SnCrSrCdO$_6$ (space group F$\bar{4}$3m) by r2SCAN => spin polarisation in the vicinity of the Fermi level 99.98 %, maximum local spin moment 2.071 Bohr magnetons
Fe$_2$SrBaO$_6$ (space group P4/mmm), +2.25% shear strain between [001] and [100] by r2SCAN (remark: doubtful) => spin polarisation in the vicinity of the Fermi level 29.78 %
Ba2CoB2O6 (space group R-3m) by r2SCAN => spin polarisation in the vicinity of the Fermi level -100 %, maximum local spin moment 2.682 Bohr magnetons
Hf2CrMoN2 (space group Amm2) by AM05 (remark: doubtful) => spin polarisation in the vicinity of the Fermi level 17.91 %